{"formula": "TlAlPAs", "sg": "P3m1", "case": "on the lattice of InAlPAs", "xc": "r2SCAN meta-GGA", "G_Hill [GPa]": 33.52, "E_Hill [GPa]": 87.47, "c11 [GPa]": 121.5, "c12 [GPa]": 54.37, "c13 [GPa]": 42.14}
{"formula": "ScInAlN₃", "sg": "I4mm", "case": "-1% uniaxial strain along [110]", "xc": "GGA-PBEsol", "volume [Å3/atom]": 10.8}
{"formula": "Mg₃S₂Se", "sg": "P3m1", "xc": "r2SCAN meta-GGA", "minimum optical phonon frequency ω_min at the Γ point (imaginary modes negative) [cm^-1]": 59.75}
{"formula": "hafnium monosilicide", "sg": "Cmmm", "xc": "RPBE", "minimum optical phonon frequency ω_min at the Γ point (imaginary modes negative) [cm^-1]": 88.15}
{"formula": "RuMoCN", "sg": "P-6m2", "case": "at 6 GPa", "xc": "GGA-PBEsol", "volumetric change [%]": -1.658}
{"formula": "SbBN₂", "sg": "P-6m2", "xc": "DFT-LDA", "enthalpy of formation [eV atom⁻¹]": 1.27}
{"formula": "NiAs-type aluminum arsenide", "sg": "P6₃/mmc", "xc": "GFN1-xTB (tight binding)", "remark": "doubtful: it relaxed to a cell whose proportions differ from the given one's by over 8%", "G_Hill [GPa]": 28.14, "E_Hill [GPa]": 76.02, "c11 [GPa]": 108.7, "c12 [GPa]": 79.11, "c13 [GPa]": 53.63, "c33 [GPa]": 179.8, "observed": "AlAs (F-43m): shear modulus = 44 GPa, Young's modulus = 116 GPa"}
{"formula": "ordered InTe₀.₅Se₀.₅", "sg": "R3m", "xc": "HSE03", "calculated band-gap energy [eV]": 0.48}